{"compound": "HfO2 on Si(001)", "system": "O atom (bonded to 1 P at 1.66 Å and 1 Si at 1.68 Å with an angle of 148°; bonded to the added P; at the interface) at a Si dangling bond (backed by two Si and one O) with P in place of the Si (charge 0; 0.4 Å into the Si from the interface) in a stack", "method": "HSE06 ΔSCF", "remark": "atoms' shifts narrowly missed their lab check; one small model of the interface", "O 1s binding energy shift with respect to the same atom without the defect [eV]": 0.12}
{"compound": "aqueous [SnCl2(H2O)] complex", "system": "singlet, trigonal-pyramidal structure", "method": "ωB97M-V/SMD//B3LYP-D4 with no outer waters", "HOMO energy [eV]": -9.339, "E(LUMO) (may correspond to a diffuse state) [eV]": 0.443, "solvation free energy (continuum model) [kJ mol⁻¹]": -84.5, "dipole magnitude [D]": 8.34}
{"compound": "Ta2N", "space_group": "P-3m1", "system": "free-standing 0.81 nm diameter [2-1-10] nanowire, 12 atoms per repeat, as Ta8N4", "method": "RPBE on rescaled r2SCAN geometries", "electronic density of states at the Fermi energy, N(EF) [states/(eV atom)]": 0.732}
{"compound": "the gas-phase silylation ZrF4 + Si2Cl6 → Zr(SiCl3)F3 + SiCl3F", "method": "ωB97M-V//ωB97X-D3(BJ)", "remark": "not checked against measurements; an atom bridges the metal and another atom in the product", "enthalpy of reaction at 298 K [kJ mol⁻¹]": 69.2, "ΔG of reaction at 100 °C and 1 bar [kJ mol⁻¹]": 59.1, "ΔG of reaction at 200 °C and 1 bar [kJ mol⁻¹]": 56.3, "ΔG of reaction at 300 °C and 1 bar [kJ mol⁻¹]": 53.4, "ΔG of reaction at 400 °C and 1 bar [kJ mol⁻¹]": 50.6}
{"compound": "amorphous oxide with a metal composition of In:Ga:Zn = 4:1:1", "system": "In atom (bonded to 6 O at 2.17 to 2.26 Å), sample 5, generated by quenching, no defect introduced", "method": "LAK on r2SCAN geometries", "remark": "such values missed their lab check, which had only other elements; a learned potential made the glass", "quadrupole coupling constant C_Q of ¹¹⁵In [MHz]": 76}
{"compound": "second intermediate in the aqueous cleavage of the Hf-O bond of Hf(OH)3-OTi(OH)3 (a cluster model of doped or mixed HfO2) by HCl", "system": "3 further explicit waters, etchant at 1 mol/L, its parts already together, a path on which the metal first binds the new group; at this point: with the bond whole and a new group other than water on the metal", "method": "B3LYP-D4/C-PCM", "angle of the new bond relative to the bond to the leaving group [°]": 80}
{"compound": "GaAlSb2", "space_group": "P-4m2", "system": "Ru interstitial, alloy with ordered site occupancies", "method": "r2SCAN+rVV10", "shortest Ru–Ga separation, defect charge 0 [Å]": 2.62}
{"compound": "shorted FeCAP made of (001)-oriented Pca21 Hf0.5Zr0.5O2 and (100)-oriented, oxygen-terminated IrO2 electrodes", "system": "8 cation planes thick, ordered alloy, rutile IrO2 strained to fit the film, abrupt single-domain model, polarization counted from cubic fluorite, with 1/2 O removed and 1/2 F added for each outermost cation at its top interface, polarized toward the top interface, at the interface that the polarization points toward", "method": "r2SCAN+rVV10", "remark": "not checked against measurements; an electrode reconstructed; the film became distorted at an interface; the film reconstructed here", "interfacial separation (outermost film cations to first electrode plane) [Å]": 1.39, "buckling of the first electrode layer [Å]": 0.47, "electrode Bader charge (half nearest the interface) [e/nm²]": -3.88, "mean Bader charge q_Bader of the film's outermost F [e]": -0.74, "mean Bader charge q_Bader of the film's outermost O [e]": -1.16, "largest outward offset of the film's F from its terminal cation layer [Å]": 1.22}
{"compound": "cleavage of Si(CH3)3(N(C(CH3)(NCH3))(CH3))* into N,N'-dimethylacetamidinate (Me-amd*) and Si(CH3)3* on Co(0001)", "system": "Me-amd: N,N'-dimethylacetamidinate", "method": "harmonic transition-state theory on RPBE//rev-vdW-DF2", "remark": "the reactant is unbound in this method, so this means little", "log10(k1/s⁻¹), forward step, T = 200 °C": 0.1, "log10(k1/s⁻¹), forward step, T = 300 °C": 2.3, "log10(k1/s⁻¹), forward step, T = 400 °C": 3.8}
{"compound": "amorphous In-Ga mixed oxide with a molar In-to-Ga ratio of 2:1", "system": "O atom (bonded to 1 In and 2 Ga; 2.58 Å from the defect) at interstitial H (charge -1; as H on metal; nearest metals Ga at 1.7 Å, In at 1.9 Å, In at 2.9 Å, In at 3.2 Å and Ga at 3.6 Å)", "method": "HSE06 on r2SCAN geometries", "remark": "such values missed their lab check; a learned potential made the glass; usually not the lowest form at this charge", "electric quadrupole coupling constant C_Q of the O-17 nucleus [MHz]": 5.71}
{"compound": "the reaction SiH2Cl2* → SiH2Cl* + Cl* on Si-terminated TaSi2(10-12) precovered with 17.7 Ta per nm²", "system": "1.53 nm² cell", "method": "r2SCAN+rVV10//rev-vdW-DF2", "remark": "the same calculation in rev-vdW-DF2 missed its lab check on clean surfaces' barriers; the layer has a lower arrangement that the search missed; the surface itself rearranges; further bonds break past the saddle", "transition-state level on the energy profile, with the gas-phase reactant as zero [eV]": -3.87}
{"compound": "amorphous Ga-Zn mixed oxide with a molar Ga-to-Zn ratio of 2:1", "system": "Zn atom (with a share of the trapped electrons; neighbours O at 1.98, 2.06 and 2.22 Å; nearest metal Ga at 2.49 Å; 3.62 Å from the defect) at an O vacancy holding one H (charge -1; as H on metal; the missing O was bonded to 2 Ga and 1 Zn; nearest metals Ga at 1.7 Å, Zn at 2.0 Å, Ga at 2.5 Å, Zn at 3.0 Å and Ga at 3.1 Å)", "method": "LAK on r2SCAN geometries", "remark": "such values missed their lab check; a learned potential made the glass; metals trap two of the electrons", "nuclear quadrupole coupling constant C_Q of ⁶⁷Zn [MHz]": 22.8, "electric field gradient asymmetry parameter": 0.87}